monoclinic HfO2 (space group P21/c, monoclinic), Rh-for-Hf substitution (RhHf), N↑ − N↓ equivalent to 0 μB at q = -1 and 1 μB at q = -2 | HISS (remark: the host also self-traps holes; such values missed their lab check) | emission width at 0 K (hole capture at charge -2): 0.60 eV
F on O's site in amorphous In-Ga oxide (In:Ga = 1:1), at an O site originally bonded to Ga at 1.90 Å, Ga at 1.92 Å, In at 2.24 Å | HSE06 (relaxed in HSE06) (remark: a learned potential made the glass; not checked against measurements; one site in one model; may include the glass's own relaxation) | transition level below conduction band (+1/-1): -0.65 eV
rock-salt TiN (space group Fm-3m), In on Ti's site next to a vacancy of Ti, in the lowest form on its migration path | DFT-r2SCAN (remark: a rival form or path lies close; not checked against measurements) | lowest principal value of the elastic dipole (positive if it expands the crystal): 5.8 eV | middle principal value of the elastic dipole (positive if it expands the crystal): 5.8 eV | highest principal value of the elastic dipole (positive if it expands the crystal): 8.8 eV
zincite (ZnO), K on Zn's site, in its lowest form at each charge | DFT-HSE06 (remark: not checked against measurements) | relaxation volume (charge 0): 14.6 Å³ | slope of the formation energy with tensile biaxial strain in the (001) plane (charge 0): -152 meV/% | slope of the formation energy with tensile strain under uniaxial stress along [100] (charge 0, minimum over orientations): -47 meV/% | slope of the formation energy with tensile strain under uniaxial stress along [100] (charge 0, maximum over orientations): -36 meV/%